Calculated properties

We ran DFT (r2SCAN) on LiNO3 in R-3c and found that its average electron effective mass is 4.43 m₀.
We ran DFT (PBE) on Na3NbO8 in I-42m (remark: doubtful) and found that its average electron effective mass is 1.64 m₀.
We ran AM05 on Cs2SrV4O12 in P4/mmm (+1.5% uniaxial strain along [001]) and found that its average electron effective mass is 2.29 m₀.
When a freestanding sheet of WMoSe3Te is calculated with DFT (PBEsol), the average electron effective mass is 0.52 m₀.
When In3Ga2Al3N8 in Pm is calculated with DFT (PBEsol), the average electron effective mass is 0.17 m₀.
When Sn2AlTaO6 in P4/mmm is calculated with DFT (PBEsol) (remark: doubtful), the average electron effective mass is 0.40 m₀.
We ran DFT (LDA) on monoclinic Ga2S3 and found that its average electron effective mass is 0.21 m₀.
We ran DFT (PBEsol) on CaCd2P2 in P-3m1 (1.5 GPa) and found that its average electron effective mass is 0.13 m₀.
We ran DFT (PBE) on Nb2O5 in Pmm2 (+1.5% biaxial strain in the (001) plane) and found that its average electron effective mass is 0.58 m₀. When Nb2O5 (α) is measured, the electron mass is 4 m_e (oxygen-deficient, n-type, Seebeck effect).
When LiNbO3 in C2/m (+1% biaxial strain in the (001) plane) is calculated with DFT (PBEsol) (remark: doubtful), the average electron effective mass is 3.32 m₀.
We ran DFT (PBEsol) on K3B2Nb3O12 in P31m (+2.4% biaxial strain in the (0001) plane) and found that its average electron effective mass is 0.54 m₀.
When Ba2ZrTiO6 in P4/mmm (-1% uniaxial strain along [001]) is calculated with DFT (PBEsol), the average electron effective mass is 0.59 m₀.
We ran DFT (PBE) on Y2GaAl3N6 in Cm and found that its average electron effective mass is 0.26 m₀.
When Sr2AlBiO6 in Fm-3m is calculated with DFT (r2SCAN), the average electron effective mass is 0.21 m₀.
We ran DFT (PBE) on W3MoTe8 in P-6m2 (remark: doubtful) and found that its average electron effective mass is 0.50 m₀.
When MgLa2ZrO6 in P2_1/c (+0.75% uniaxial strain parallel to [100]) is calculated with DFT (PBEsol) (remark: doubtful), the average electron effective mass is 1.45 m₀.
We ran DFT (PBE) on TaSbO5 in Pm and found that its average electron effective mass is 0.46 m₀.
When tetragonal ZnF2 (under uniaxial strain of +1.6% in the [100] direction, other dimensions fixed) is calculated with mBJ, the average electron effective mass is 0.57 m₀.
We ran SCAN on Cd3ZnSeTe3 in R3m (0.5 GPa) and found that its average electron effective mass is 0.08 m₀.
We ran PBE+D3(BJ) on Al4Se3S in P3m1 and found that its average electron effective mass is 0.77 m₀.
We ran DFT (r2SCAN) on Mg2TiSiO6 in R3 (+1.6% biaxial (10-10) strain at constant perpendicular cell length) and found that its average electron effective mass is 2.32 m₀.
When GaAl2Sb2As in Cm is calculated with DFT (PBEsol), the average electron effective mass is 0.06 m₀.
We ran DFT (PBE) on Ca2ScTaO6 in I4/m (remark: doubtful) and found that its average electron effective mass is 0.91 m₀.
We ran DFT (PBEsol) on Cd2SSe in P3m1 (+1% (0001) biaxial strain) and found that its average electron effective mass is 0.07 m₀.